Computed values

According to r²SCAN, the (105) symmetric tilt boundary with tilt axis [010] in C11b MoSi2 has a shortest Mo-Mo distance of 3.14 Å, a shortest Mo-Si distance of 2.42 Å and a shortest Si-Si distance of 2.31 Å.
According to r²SCAN, the Σ3 [1-10] (77-8)/(-1-14) asymmetrical tilt grain boundary in bcc molybdenum has a shortest Mo-Mo distance of 2.49 Å.
According to r²SCAN, the (11-21) twin boundary of MoP with the WC structure has a shortest Mo-Mo distance of 3.00 Å, a shortest Mo-P distance of 2.41 Å and a shortest P-P distance of 2.47 Å.